Calculated properties

Ru(0001) (clean surface), tricarbonyl(trimethylenemethane)ruthenium adsorbed on a full inhibitor layer of diethyl sulfide (bound by Et2S → C2H5S* + C2H5*; 2.5 per nm²), less one molecule per cell,, 1.57 nm² of surface per supercell; r2SCAN+rVV10 (remark: the inhibitors move aside, over an unknown barrier); shortest distance from the molecule's C to the surface's Ru: 1.90 angstrom; Δz of the precursor's Ru from the undisturbed layer's top heavy atom, positive above it: -1.8 angstrom; net Bader charge of the adsorbed molecule: -1.15 e